Simulation summary

DFT (r2SCAN) predicts that a Zn atom (neighbours O at 1.93, 1.98, 2.09 and 2.17 Å; nearest metal In at 3.07 Å; 3.97 Å from the defect) at an O vacancy (charge +1; the missing O was bonded to 2 In, 1 Ga and 1 Zn; nearest metals Zn at 1.8 Å, In at 2.0 Å, Ga at 2.1 Å, In at 3.1 Å and Ga at 3.6 Å) in a-InGaZnO4 model prepared by cooling at 3 K/ps (remark: a learned potential made the glass; it may ionize in a larger cell; this form is never the stable one in HSE06) has a s-orbital spin population in the atom's PAW sphere of 0.007 electrons, a p-electron spin moment of the atom within its PAW sphere of 0.003 electrons and a d contribution to the atomic spin moment inside the PAW sphere of 0.000 electrons.